First-principles data

formula	space group	system	theory	remark	formation energy [eV per atom]
monoclinic Se6 Sn1 Sr5	#12	-	DFT (LDA)	doubtful: it includes the strain energy of another functional's geometry	-1.9
tetragonal Co2 Er1 Si2	#139	-	DFT-r2SCAN	doubtful: it includes the strain energy of another functional's geometry	-0.7
monoclinic In2 N6 Sc3 Y1	#5	-	r²SCAN+D3(BJ)-ATM	-	-1.4
tetragonal Ba4 In1 Mg3 Sr8	#107	-	DFT (LDA)	doubtful: it includes the strain energy of another functional's geometry	0.0
monoclinic Ba4 Ge7 Ni4 Si1	#8	-	N12	doubtful: it includes the strain energy of another functional's geometry	-0.4
trigonal F6 Rb3 Rh1	#164	-	DFT-HSE06	-	-2.5
PtAg2Cu3	Pmmm	-	rMS-RPBEl	doubtful: it includes the strain energy of another functional's geometry	0.1
TaV5Ni2	P-4m2	-	DFT-r2SCAN	-	-0.1
SmLu3S8	P1	-	SevenNet-0 (machine-learned potential)	-	-1.7
rhombohedral Ca4 Pt3	#166	-	PET-OMat-S (machine-learned potential)	-	-0.8
monoclinic ordered In2Se0.25S0.75	#8	-	DFT-r2SCAN	-	-0.4
monoclinic Sn1 Y2 Zn1	#11	-	r²SCAN+D3(BJ)-ATM	-	-0.7
monoclinic Mo4 Ta4 W3	#12	-	r²SCAN+SOC	doubtful: it includes the strain energy of another functional's geometry	-0.1
LaZnSi	I41md	-	OFR2	doubtful: it includes the strain energy of another functional's geometry	-0.7
MgSnGe2O6	R3	sheet, 1 layer	DFT-PBEsol	doubtful: it includes the strain energy of another functional's geometry	-1.8
monoclinic Ag3 Ga2 Sr1	#12	-	DFT-HSE06	doubtful: it includes the strain energy of another functional's geometry	-0.2
orthorhombic ordered Rb0.5Li0.5Br	#71	-	DFT-PBEsol	-	-1.8
tetragonal La4 Pt4 Sr1	#87	-	DFT-PBEsol	-	-0.9
Na2GaAlO4	I-4	-	DFT-HSE06	-	-2.3
monoclinic Co2 Sn3 Y3	#12	-	AM05	doubtful: it includes the strain energy of another functional's geometry	-0.5
monoclinic Ba5 In4 Mg4	#12	-	r²SCAN+SOC	doubtful: it includes the strain energy of another functional's geometry	-0.4
MoW2Pt6Cu3	Cmmm	-	PET-OMat-S (machine-learned potential)	-	-0.3
rhombohedral Ge1 Si13	#160	-	DFT-r2SCAN	-	0.0
monoclinic Pt3 Se4 Te2	#8	-	r²SCAN+D3(BJ)-ATM	-	-0.4